r2SCAN meta-GGA predicts that Li3TaS4 (space group P-43m) has a cell volume per atom of 27.9 Å3/atom.
HSE06 hybrid DFT gives HgTlF$_3$ (space group Cmcm, no. 63) a calculated energy band gap of 2.82 eV.